Hf in place of one Al atom 2.1 Å below the Al/Co-terminated CoAl(110) surface
functional: r2SCAN+rVV10 on rescaled rev-vdW-DF2 geometries
remark: the same calculation in rev-vdW-DF2 missed its lab check on pure metals; the slab may have a lower magnetic state
Hf-for-Al substitution energy vs. solid hafnium and aluminum: 0.48 eV
ΔE_seg (this site minus the equivalent site at 4.1 Å depth): -0.29 eV

one As atom filling a monovacancy 4.1 Å beneath the Cu(111) surface
functional: rev-vdW-DF2
remark: this method missed its lab check on pure metals
substitution energy E_sub with AsH3 gas minus 3/2 H2 as the As reservoir and solid Cu as the Cu reservoir: -0.53 eV